We ran r2SCAN+U+rVV10 on monoclinic MnO₃Pb [#13] and found that its plasma frequency is 0.46 eV, its root mean square (RMS) electron velocity on the Fermi surface is 1.32 ×10⁵ m/s, its product of electrical resistivity ρ and carrier mean free path λ is 331 ×10⁻¹⁶ Ω m², its plasma frequency along the direction where it is lowest is 0.35 eV, its maximum Drude plasma frequency is 0.61 eV and its ρλ product along the best axis is 206 ×10⁻¹⁶ Ω m².
We ran r2SCAN+rVV10 shifted to the HSE06 gap on monoclinic C₁₃H₁₃NOS [#7] and found that its refractive index at 589 nm at 12° to the c axis is 1.70, its nb(589 nm) is 1.82 and its refractive index n at 28° from [100] (λ = 589 nm) is 2.09.